Computed values

orthorhombic NiCrP (Pnma), (210)-oriented surface | PET-MAD, on structures that it relaxed and DFT didn't (remark: on (210), next to Cr and P) | dissociative adsorption barrier of gas-phase N₂ (MLIP, on MLIP-relaxed structures) 1.40 eV | dissociation barrier of adsorbed N₂ (MLIP, on MLIP-relaxed structures) 2.24 eV | energy of the N₂ dissociation transition state, optimised and evaluated with a machine-learned interatomic potential 1.396 eV